Compound & Symmetry & Functional & Bulk modulus [GPa] \\
\hline
tetragonal Pd$_{5}$InAl$_{2}$ & I4/mmm & r²SCAN & 159 \\
monoclinic Ca$_{3}$Cr$_{2}$Si$_{4}$O$_{14}$ & C2/c & r²SCAN & 113 \\